{"compound": "GaAgAu₄", "space_group": "Cmmm, no. 65", "system": "with the lattice vectors of Au₄CuGa", "method": "MACE-MPA-0 (machine-learned potential)", "modulus of rigidity (Hill average) [GPa]": 18.73, "Hill Young's modulus EH [GPa]": 54.11, "Poisson's ratio νH in the Hill approximation": 0.445, "isotropic aggregate VP [km s⁻¹]": 3.429, "transverse sound velocity vt of the polycrystalline aggregate [km s⁻¹]": 1.082, "elastic Debye temperature θD [K]": 143.5}
{"compound": "C6H14N4O4Te2", "space_group": "P-1", "method": "PBEsol+D3(BJ)", "calculated bandgap energy [eV]": 1.6}